First-principles data

Q: What does r2SCAN+SOC give for a (010)-oriented surface of intermetallic Zr2RhAu6 [#12] (5.8 Å film)?
A: The calculated bandgap energy is 0.00 eV.

Q: What does hybrid DFT (HSE06) give for intermetallic Y2CoZn [#225]?
A: The calculated bandgap energy is 0.00 eV.

Q: What does DFT (r2SCAN) give for a neutral Se-on-Te antisite in a sheet of In2SSeTe (35-atom cell)?
A: The thickness between the outermost atoms is 6.830 Å, the mean outward NN displacement Δr around the defect is -0.042 Å and the maximum atomic displacement in the host lattice is 0.065 Å.

Task: estimate the BEEF-vdW result for Sc2ZrIn [I4/mmm].
Answer: lowest optical phonon frequency at Γ (imaginary shown as negative) 126.1 cm^-1

Task: estimate the DFT (r2SCAN) result for Pb4Si4Ge3C5 [#44].
Answer: crystallographic density Dx 6.752 g/cc, avg. NN distance rNN 2.015 Å, lattice parameter a 7.282 Å, lattice parameter b 7.685 Å, c lattice constant 10.71 Å and mean nearest-neighbour (NN) distance of germanium for a coordination number of 4 2.358 Å

Q: What does r2SCAN+SOC give for a neutral C monovacancy in ZrHf4CN4 [#107] (50-atom cell, from the pure elements) (remark: doubtful: it includes the strain energy of another functional's geometry)?
A: The formation energy E_f is 2.15 eV.

Q: What does SG4 give for a (100)-oriented surface of lanthanum copper nickel germanide LaCuNiGe2 [#119] (6.3 Å film) (remark: doubtful)?
A: The density of states within about 0.2 eV of the Fermi energy is 0.680 states/eV per atom.

Q: What does DFT (LDA) give for a (101)-oriented surface of intermetallic CaIr2Zn4 [#139] (12.3 Å film) (remark: doubtful: it includes the strain energy of another functional's geometry)?
A: The surface energy is 2.22 J/m^2.

Q: What does GFN1-xTB (tight binding) give for Se substituting for S in TiS2 [I41/amd] (1 in 32)?
A: The calculated largest energy gap near the Fermi level is 0.230 eV and the calculated HOMO-LUMO gap is 0.230 eV.
Measurements on undoped TiS2 (CdI2 type, P-3m1) find a band gap of 0.3 eV (single crystal).

Q: What does MEAM (force field) give for Mn2Fe5Co [P-6m2]?
A: The C44 is 38.17 GPa, the Poisson's ratio (Voigt–Reuss–Hill average) is 0.373, the aggregate compressional wave velocity VP is 5.443 km s⁻¹, the transverse elastic wave velocity in the polycrystal is 2.446 km s⁻¹ and the Debye temperature ΘD from the average sound velocity is 360.6 K.

Q: What does DFT (r2SCAN) give for Ba4Te3Se [Im-3m] (remark: doubtful: the cell and its end members may not have kept one structure)?
A: The energy of mixing ΔE_mix (reference states: BaTe and BaSe, both in space group Pm-3m) is 24.79 meV per atom.

Q: What does DFT (r2SCAN) give for a (11-20)-oriented surface of Ti2GeN [#166] (9.0 Å film)?
A: The density of states within about 0.2 eV of the Fermi energy is 0.669 states/eV per atom.

Task: estimate the DFT (r2SCAN) result for ordered PbSe0.4Te0.6 [#139].
Answer: lattice parameter a 4.533 Å, c lattice constant 31.92 Å, crystallographic density Dx 7.982 g/cc, avg. NN distance rNN 3.120 Å and smallest interatomic separation 3.039 Å

Task: estimate the DFT (r2SCAN) result for a (110)-oriented surface of intermetallic Ba2SrZn [#99] (11.4 Å film).
Answer: E_vac − EF 2.41 eV

Q: What does DFT (r2SCAN) give for a substitutional S impurity at the Te site (10-fold site) in thallium telluride Tl5Te3 [#140] (1 in 12)?
A: The substitution energy E_sub is 0.06 eV.

Q: What does r2SCAN+SOC give for intermetallic TiIrAl5 [#123]?
A: The density of states within about 0.4 eV of the Fermi energy is 0.396 states/eV per atom.